DFT results

We ran transition-state theory on RPBE//r²SCAN+rVV10 on the reaction SiHCl* → SiCl* + H* (decomposition of an adsorbed fragment; the group's H moves to a surface Si atom that is two bonds from its site) bridging the two atoms of one dimer (Si and Si) on otherwise clean Si(001)-2×1 (2.36 nm² cell) (remark: r2SCAN+rVV10 missed its lab check on barriers; the path was followed in a higher electronic state) and found that its decadic logarithm of the kinetic constant for passing over the barrier, k in s⁻¹, at 400 °C is 7.0, its decadic logarithm of the kinetic constant for passing over the barrier, k in s⁻¹, at 600 °C is 8.4, its decadic logarithm of the kinetic constant for passing over the barrier, k in s⁻¹, at 800 °C is 9.4 and its decadic logarithm of the kinetic constant for passing over the barrier, k in s⁻¹, at 1000 °C is 10.0.